Formula	System	Method	Remark	Change in adsorption energy relative to the clean surface (positive = weaker binding) [eV]
(CH3)2NNH2 adsorbed on Ru(0001) precovered with 1.3 cod per nm²	1.59 nm² cell, cod: 1,5-cyclooctadiene	optB88-vdW//rev-vdW-DF2	the same calculation in rev-vdW-DF2 missed its lab check on clean surfaces; the clean surface's cell may differ in width	0.34